C15 NbCo2 (Fd-3m) was studied in r²SCAN, where its rms atomic displacement of niobium per Cartesian direction at 298 K equals 0.075 Å and its rms atomic displacement of cobalt per Cartesian direction at 298 K equals 0.064 Å.

Within r²SCAN, orthorhombic CsAuF4 (No. 71) is found to have an rms atomic displacement of cesium per Cartesian direction at 298 K of 0.154 Å, an rms atomic displacement of gold per Cartesian direction at 298 K of 0.135 Å and an rms atomic displacement of fluorine per Cartesian direction at 298 K of 0.192 Å.

Within r²SCAN, orthorhombic FeAsP (No. 31) is found to have an rms atomic displacement of iron per Cartesian direction at 298 K of 0.050 Å, an rms atomic displacement of arsenic per Cartesian direction at 298 K of 0.056 Å and an rms atomic displacement of phosphorus per Cartesian direction at 298 K of 0.058 Å.

rhombohedral Cs3Er2Br9 (No. 167) was studied in r²SCAN+rVV10, where its rms atomic displacement of cesium per Cartesian direction at 298 K equals 0.181 Å, its rms atomic displacement of erbium per Cartesian direction at 298 K equals 0.134 Å and its rms atomic displacement of bromine per Cartesian direction at 298 K equals 0.168 Å.

tetragonal Y5Al3C4 (No. 127) was studied in r²SCAN, where its rms atomic displacement of yttrium per Cartesian direction at 298 K equals 0.068 Å, its rms atomic displacement of aluminum per Cartesian direction at 298 K equals 0.080 Å and its rms atomic displacement of carbon per Cartesian direction at 298 K equals 0.075 Å.

orthorhombic Tb2Ni2Al (No. 71) was studied in r²SCAN, where its rms atomic displacement of terbium per Cartesian direction at 298 K equals 0.090 Å, its rms atomic displacement of nickel per Cartesian direction at 298 K equals 0.098 Å and its rms atomic displacement of aluminum per Cartesian direction at 298 K equals 0.086 Å.

Within r²SCAN, NaAgF4 (I4/mcm) is found to have an rms atomic displacement of sodium per Cartesian direction at 298 K of 0.126 Å, an rms atomic displacement of silver per Cartesian direction at 298 K of 0.098 Å and an rms atomic displacement of fluorine per Cartesian direction at 298 K of 0.132 Å.

Within r²SCAN, tetragonal SrAg2O4 (No. 88) is found to have an rms atomic displacement of silver per Cartesian direction at 298 K of 0.071 Å, an rms atomic displacement of strontium per Cartesian direction at 298 K of 0.083 Å and an rms atomic displacement of oxygen per Cartesian direction at 298 K of 0.088 Å.

LuCuS2 (P3m1) was studied in r²SCAN, where its rms atomic displacement of lutetium per Cartesian direction at 298 K equals 0.083 Å, its rms atomic displacement of copper per Cartesian direction at 298 K equals 0.115 Å and its rms atomic displacement of sulfur per Cartesian direction at 298 K equals 0.083 Å.

Within r²SCAN, antifluorite Li2Te is found to have an rms atomic displacement of lithium per Cartesian direction at 298 K of 0.147 Å and an rms atomic displacement of tellurium per Cartesian direction at 298 K of 0.111 Å.

triclinic ZnMoO4 (No. 2) was studied in r²SCAN, where its rms atomic displacement of zinc per Cartesian direction at 298 K equals 0.093 Å, its rms atomic displacement of molybdenum per Cartesian direction at 298 K equals 0.085 Å and its rms atomic displacement of oxygen per Cartesian direction at 298 K equals 0.123 Å.

Within r²SCAN, cubic ZrNi4Zn (No. 216) is found to have an rms atomic displacement of zirconium per Cartesian direction at 298 K of 0.071 Å, an rms atomic displacement of nickel per Cartesian direction at 298 K of 0.077 Å and an rms atomic displacement of zinc per Cartesian direction at 298 K of 0.090 Å.

orthorhombic YNiAl2 (No. 63) was studied in r²SCAN, where its rms atomic displacement of yttrium per Cartesian direction at 298 K equals 0.077 Å, its rms atomic displacement of nickel per Cartesian direction at 298 K equals 0.074 Å and its rms atomic displacement of aluminum per Cartesian direction at 298 K equals 0.080 Å.

Within r²SCAN+rVV10, Ba3TiS5 (I4/mcm) is found to have an rms atomic displacement of barium per Cartesian direction at 298 K of 0.109 Å, an rms atomic displacement of titanium per Cartesian direction at 298 K of 0.087 Å and an rms atomic displacement of sulfur per Cartesian direction at 298 K of 0.122 Å.

Within r²SCAN+U, monoclinic LaCo3O6 (No. 12) is found to have an rms atomic displacement of lanthanum per Cartesian direction at 298 K of 0.076 Å, an rms atomic displacement of cobalt per Cartesian direction at 298 K of 0.054 Å and an rms atomic displacement of oxygen per Cartesian direction at 298 K of 0.067 Å.

monoclinic CrPSe3S (No. 12) was studied in r²SCAN+rVV10, where its rms atomic displacement of chromium per Cartesian direction at 298 K equals 0.098 Å, its rms atomic displacement of phosphorus per Cartesian direction at 298 K equals 0.100 Å, its rms atomic displacement of selenium per Cartesian direction at 298 K equals 0.116 Å and its rms atomic displacement of sulfur per Cartesian direction at 298 K equals 0.103 Å.